P on Se's site in free-standing monolayer GaSe was studied in HSE06 hybrid DFT, where its stable defect charge q (E<sub>F</sub> = midgap) equals -1 e, its most positive stable charge state equals 1 e and its lowest thermodynamically stable charge state equals -1 e.
the Ti impurity in the coherent twin boundary (Σ3 [1-10](111) symmetric tilt) of FCC Cu (substituting for Cu, 6.02 solute atoms per nm²) was studied in r2SCAN + Landauer transport (remark: this method missed its lab check on pure metals' clean boundaries; the solute hardly binds there; the solute's site lies off the boundary plane; may not be converged), where its segregation-induced change in GB specific resistance equals 0.801 fΩ m², its RA equals 0.826 fΩ m², its mean electron reflectance equals 48.0 % and its specific Landauer conductance (per unit area) equals 0.5808 ×10¹⁵ S/m².
Within r2SCAN on r2SCAN+rVV10 geometries, a C atom (bonded to 3 H and N; one of 4 alike) of intact adsorbed SiMe2(NMe2)2 on bare (-111) surface of monoclinic ZrO<sub>2</sub> (coverage 0.75 per nm²) is found to have a ground-state Bader charge of C of 0.28 e, a Bader atomic charge q(C) in the core-hole final state, hole charge counted of -0.81 e, an adsorbate's uptake of Bader electrons in response to core ionisation (overstates the charge transfer) of 0.12 and a CLS_max − CLS_min for C 1s over like atoms (initial state) of 0.25 eV.
Ge replacing Ga, plus added H, near the interface of an amorphous Al<sub>2</sub>O<sub>3</sub> layer on amorphous InGa<sub>3</sub>Zn<sub>2</sub>O<sub>8</sub> (2.1 Å into the amorphous InGa3Zn2O8 from interface 1) was studied in HSE06 hybrid DFT (remark: one site in one model), where its net magnetic moment (spin only) in charge state +1 equals 1 μB and its max. Hirshfeld spin per atom (Ge, q = +1) equals 0.44 μB.
a single W adatom at a type-A step edge (square microfacet) of Pt(111) was studied in transition-state theory on PBEsol (remark: the same calculation in r2SCAN+rVV10 missed its lab check on barriers; the adatom is metastable, as it's lower once it enters or rearranges the surface), where its hop-over (roll-over) step-descent rate per path at 25 °C equals 9.2e-13 s⁻¹, its hop-over (roll-over) step-descent rate per path at 100 °C equals 8.2e-08 s⁻¹, its hop-over (roll-over) step-descent rate per path at 250 °C equals 0.036 s⁻¹ and its hop-over (roll-over) step-descent rate per path at 400 °C equals 49 s⁻¹.
Within r2SCAN meta-GGA, wurtzite Al0.75Sc0.25N with Y on 16.7% of the cation sites ((0001) film at +1% biaxial strain, one quasi-random Al28Sc12Y8N48 cell) (remark: the same calculation in r2SCAN+rVV10 missed its lab check) is found to have an electromechanical coupling coefficient k_t² of 23.3 %.
Co in place of one Ru atom 2.1 Å below the Ru(0001) surface was studied in rev-vdW-DF2 (remark: its moment differs between functionals, so its structure may too), where its change in the slab's magnetic moment equals 0.9 μB.
Within HSE06 on r2SCAN+rVV10 geometries, an m-Hf<sub>0.5</sub>Zr<sub>0.5</sub>O<sub>2</sub> (001) slab in vacuum (P21/c, 6 cation layers) (Hf and Zr in alternate planes, with 1 × (O added as a peroxide) on each face per 27 Å² cell) (remark: not checked against measurements) is found to have a surface energy (mean of both faces, relative to the crystal and free O2 at 0 K) of 1.7 J m-2, an excess energy over the bulk monoclinic (P21/c) polymorph and free O<sub>2</sub> molecules at 0 K of 467.3 meV per cation, a parent-crystal ΔE vs. bulk monoclinic (P21/c) of 0.1 meV per cation, a peroxide formation energy per added O, referenced to the clean slab and O<sub>2</sub> (negative = exothermic) of 0.245 eV, an absolute value of the vacuum-level discontinuity across the film of 0.34 eV and a change in ionization potential relative to the bare film (from the bulk VBM, averaged over both surfaces) of 0.06 eV.